clean (110) surface of tungsten, reaction [CH3S]* + MoCl5 → Cl* + [CH3S]MoCl4 at a full inhibitor layer of methanethiol (bound by MeSH → CH3S* + ½ H2; 8.1 per nm²), less one molecule per cell,, 1.48 nm² cell, gas at 10 Pa by transition-state theory on rev-vdW-DF2//r2SCAN+rVV10 (remark: not checked against measurements; each molecule is taken to wait as the bound ion; from a constrained structure, not a true saddle; the products lie above the transition state; the reference layer relaxed to a lower form; with estimated vibrations) -> lg of the reactive collision probability at the surface at 400 °C -2.7